According to PBEsol ΔSCF on r²SCAN+rVV10 geometries, a surface Hf atom (bonded to H and 6 O; 1.6 Å below the adsorbate-free surface's top heavy atom; one of 2 alike) beside the adsorbed product of the step O-H* + SiH3(NSi2H6) → O-SiH3* + disilazane on monoclinic HfO2(-111) hydroxylated to 2.3 bridged and 2.3 terminal OH groups/nm² (coverage = 0.76/nm2) (remark: its lab check passed, but had no case like this; its calibration, in a metal, may not carry over; the product may have lower forms; less sure for a transition metal in a compound) has a core-level Hf 4f7/2 binding energy (from the vacuum level of the adsorbate-free surface, calibrated to one measured line) of 20.91 eV.